First-principles data

Pb<sub>3</sub>Sn<sub>2</sub>Ge<sub>5</sub> (R3m) by DFT-PBEsol → unit-cell edge length a 4.414 Å, c-axis length 54.08 Å
LiI, (001) slab, about 15 Å thick, with Cu for the outermost Li by DFT-PBEsol → electron affinity (EA) 4.40 eV
tetragonal WSi<sub>2</sub> (I4/mmm) by DFT (LDA) (remark: doubtful: it includes the strain energy of another functional's geometry) → ΔE<sub>f</sub> -0.43 eV per atom; vs experimental value: formation enthalpy -92 kJ/mol, or -0.318 eV/atom (MoSi2-type, C11b, 298 K)
CrN (I4/mmm), neutral Vac<sub>Cr</sub>, 32-atom cell by DFT (LDA) → average displacement of first-nearest-neighbor atoms away from the defect site 0.030 Å, maximum atomic displacement in the host lattice 0.117 Å
Al<sub>2</sub>GeSiO<sub>7</sub> (Cm), Fe<sub>Si</sub>, 1 in 4 by DFT-r2SCAN → unit-cell edge length a 6.377 Å, b lattice parameter 7.825 Å, c-axis length 4.953 Å, average distance from the impurity site to the 4 nearest atoms 1.754 Å, change in cell volume per atom 1.245 %
α-Pd<sub>3</sub>Nb(100), 3.9 Å film by DFT-PBE → surface energy σ 1.96 J m-2
PtPdGeSi (Pmn21), (100) surface, 7.2 Å film by DFT-PBEsol (remark: doubtful: it includes the strain energy of another functional's geometry) → surface energy σ 1.59 J m-2
Fe<sub>2</sub>MoB<sub>4</sub> (Immm) by DFT (LDA) → density of states N(E) averaged over approximately E<sub>F</sub> ± 0.2 eV 0.543 states/eV per atom, DOS spin polarization near E<sub>F</sub> -64.80 %, largest local magnetic moment (spin contribution) 0.776 μ_B
GaTaAs (C2) by DFT-PBEsol → volume 16.0 Å3/atom
GaTlTe<sub>2</sub>(101) (I4/mcm), 7.9 Å film by DFT-PBE (remark: doubtful: it includes the strain energy of another functional's geometry) → surface energy σ 0.32 J m-2
GaInSc<sub>2</sub>N<sub>4</sub> (R-3m), neutral Vac<sub>N</sub> (next to 3 Ga and 3 Sc), 32-atom cell by DFT-PBEsol → computed width of the largest electronic gap close to E<sub>F</sub> 1.015 eV, computed ε(lowest unoccupied) − ε(highest occupied) 0.000 eV
SiGe<sub>3</sub>(11-20) (P3m1), 6.0 Å film, hydrogen-capped by DFT-PBEsol → ionisation energy 4.96 eV